Computed values

With rev-vdW-DF2, we obtain for SiCl3OC(CH3)(CHC(CH3)(O))* on Si-terminated CoSi2(111) (remark: a lower, chelated state may have been missed) a ΔE_ZPE,ads of 0 eV, a net charge of the adsorbed species by Bader analysis of -1.31 e, a Δφ on adsorption at 1.49 nm² per adsorbate of -0.40 eV and a highest harmonic vibrational frequency of the adsorbate of 3071 cm-1.

With RPBE//rev-vdW-DF2, we obtain for the reaction CHCHCHCHCCHC* → CCHCHCHCCHC* + H* on Ru(10-11) a forward activation barrier from the adsorbed reactant of 0.25 eV.

Calculations on a Ga atom (bonded to 5 O at 1.85 to 2.19 Å) in amorphous indium gallium oxide with an atomic In:Ga ratio of 1:5 (quenched, defect-free, sample ID 1) with HSE06 on r²SCAN geometries (remark: such values missed their lab check; a learned potential made the glass) yield a C_Q(⁷¹Ga) of 12.8 MHz.

With vdW-DF2, we obtain for NH2 adsorbate on TiN(111) with a mixed O/O-H termination (2:1) that completely fills the next-layer N sites (1.08 intact molecules per nm²) (remark: an idealized termination; at best metastable, as a reacted form is lower in r2SCAN+rVV10; a bond of the surface opens) a shortest bond from adsorbate N to surface Ti of 1.93 Å.

Calculations on a C atom (in C5H16NSi, which has no bond to the surface; bonded to 3 H and N; one of 2 alike) of reacted SiMe3(NMe2) (turned into C5H16NSi (with H from the slab, with no bond to the surface)) on hydroxylated anatase TiO2(001) at a terminal OH coverage of 4.7 nm⁻² (surface coverage 0.78 nm⁻²) with PBEsol ΔSCF on r²SCAN+rVV10 geometries (remark: its lab check passed, but had no case like this; the real surface's full reconstruction is left out; other products may be lower) yield a C 1s BE (vs. E_vac of the adsorbate-free surface, one-point calibration to experiment) of 292.02 eV.

With rev-vdW-DF2, we obtain for the band of the Si-Cl stretch of Cl bonded to Si (mixed with the motion of the slab's own bonds; one mode per cell) at the reacting site after the step Si-H* + HfCl4 → Si-Cl* + HfHCl3 on H-passivated Si(100)-2×1 surface made up of H–Si–Si–H dimers (1.2 nm² per periodic cell) (remark: the product may have lower forms) an average interatomic distance in the bonds that stretch of 2.102 Å.

Calculations on the CHCHCHC* fragmentation step giving CHCHC* + CH* on an Rh(111) slab with rev-vdW-DF2 (remark: this method missed its lab check) yield a forward activation barrier from the adsorbed reactant of 0.92 eV.

Calculations on the etch step CH3F(g) → CH3 (on 1 O) + F (on 1 In and 1 Zn) (CH3F breaking its C-F bond) on a-InGaZnO4 surface, no adsorbates (1.16 nm² slab cell) with ωB97M-V//r²SCAN+rVV10 (remark: not checked against measurements; one patch of a glass that a learned potential made) yield an activation barrier relative to the adsorbed state of 1.90 eV, a saddle-point energy relative to the separated reactants of 1.08 eV and a reverse activation energy of 1.57 eV.

Calculations on the Lu vacancy on Al/Lu-terminated C15 Al2Lu(110) (ideal cut, lowest-energy termination) with RPBE + transition-state theory with r²SCAN vibrations (remark: the same calculation in r2SCAN missed its lab check on pure metals' adatoms; this ideal face wouldn't be stable in equilibrium) yield a lg D_defect (D in cm²/s, 300 °C, along [-110]) of -9.8, a common logarithm of the surface mass-transport product δD (cm³/s) for diffusion along [-110] in stoichiometric material at 100 °C of -27.0, a common logarithm of the surface mass-transport product δD (cm³/s) for diffusion along [-110] in stoichiometric material at 300 °C of -21.0 and a common logarithm of the surface mass-transport product δD (cm³/s) for diffusion along [-110] in stoichiometric material at 400 °C of -19.3.

With DFT (r2SCAN), we obtain for a Zn atom (bonded to 4 O; 3.45 Å from the defect) at an O vacancy holding one H (charge -1; as H on metal; the missing O was bonded to 3 Ga; nearest metals Ga at 1.4 Å, Ga at 1.6 Å, Ga at 2.2 Å, Ga at 3.4 Å and Zn at 3.4 Å) in amorphous Ga-Zn oxide (Ga:Zn = 2:1) (remark: such values missed their lab check; a learned potential made the glass; metals trap two of the electrons, and in HSE06 such forms are almost never as stable as charge +1) a QCC C_Q for Zn-67 of -19.2 MHz and a ηQ of 0.88.

With DFT (r2SCAN), we obtain for slip by 1/6[11-2] on (111) in Cu (space group Fm-3m) (remark: not checked against measurements) an unstable SFE with out-of-plane relaxation only of 187 mJ/m², a u_max/u_slip on the γ-line, with relaxation only perpendicular to the slip plane of 0.53, a theoretical shear strength from the maximum slope of the γ-surface slip path, with relaxation only perpendicular to the slip plane of 3.80 GPa and a generalized stacking fault energy (GSFE) at the end of the slip path, relaxed only normal to the fault plane of 48.4 mJ/m².

With DFT (r2SCAN), we obtain for Sn on Ga's site with added H near the interface of amorphous SiO2 on amorphous InGaZnO4 (model 2) (z = 2.5 Å into amorphous InGaZnO4, with z = 0 at interface 1) (remark: one site in one model; includes a wider rearrangement of the stack; not checked against measurements) a binding energy relative to interstitial H 5.0 Å into amorphous InGaZnO4, bound positive, Fermi level at the amorphous InGaZnO4 valence band edge of -0.18 eV, a binding energy versus interstitial H 5.0 Å into amorphous InGaZnO4, positive if bound, EF at the center of the a-InGaZnO4 band gap of -0.18 eV and an Eb(H) referenced to H interstitial 5.0 Å inside a-InGaZnO4, bound > 0, EF = EC of a-InGaZnO4 of -0.18 eV.

Calculations on an O atom (neighbours Ga at 1.88 Å (which has 4 O), Ga at 2.05 Å (5 O), In at 2.16 Å (4 O), Ga at 2.33 Å (6 O); 3.24 Å from the defect) at an O vacancy (charge +1; the missing O was bonded to 1 In, 1 Ga and 1 Zn; nearest metals In at 2.0 Å, Ga at 2.1 Å, Zn at 2.2 Å, Ga at 3.3 Å and Ga at 3.7 Å) in amorphous In-Ga-Zn oxide (In:Ga:Zn = 1:4:1) with HSE06 on r²SCAN geometries (remark: not checked against measurements; a learned potential made the glass; this form is never the stable one in HSE06) yield an isotropic hyperfine interaction constant of the ¹⁷O nucleus of -76.0 MHz, a ¹⁷O HFC tensor principal value of least magnitude of -64.0 MHz, a ¹⁷O hyperfine coupling Ayy (intermediate-magnitude principal value) of -64.0 MHz and a principal ¹⁷O hyperfine coupling constant of largest magnitude of -100 MHz.

Calculations on the interstitial-substitutional H-S pair, with S replacing Al and displaced from the ideal lattice site, in Al (space group No. 225) (supercell size: 108 sites) with RPBE on rescaled r²SCAN geometries (remark: not checked against measurements; takes r2SCAN's k-mesh correction, which is too large for this functional; may include binding to the vacancy beside S; only an order of magnitude, with no vibrational entropy) yield a log₁₀ K_pair at 100 °C (dilute-limit equilibrium ratio of pair concentration to the product of isolated-solute concentrations, all per host atom) of 4.0 and a log₁₀ K_pair at 400 °C (dilute-limit equilibrium ratio of pair concentration to the product of isolated-solute concentrations, all per host atom) of 2.1.

With r²SCAN+rVV10, we obtain for one CO2 molecule in amorphous SiBCN with 8% H (modelled as Si28B24N54C8H10) (at one cell's lowest site, centred 2.62 Å from the nearest atom of the undisturbed glass, closest contact O to H 2.07 Å) (remark: not checked against measurements; the glass is a bond-switching model; for the intact gas, which may also react with the glass) an incorporation energy E_inc (free-gas reference, negative means bound) of -0.34 eV and a vibrational zero-point contribution to the solution energy E_sol of 0.03 eV.

With DFT (r2SCAN), we obtain for a regular Zr-O bond near the interface of amorphous ZrO2 on amorphous SiO2 (2.1 Å into the amorphous ZrO2 from interface 1, total charge 0, reaction: Zr-O + H2 → Zr-H + H-O) (remark: one path at one site in one model; not checked against measurements) a formation energy of the initial state from the neutral site and gas-phase H2 of -0.01 eV, an energy at the top of the minimum-energy path relative to the unreacted neutral site and isolated H2 of 2.24 eV and a FS energy referenced to the separated reactants, neutral site and gas-phase H2 of 1.91 eV.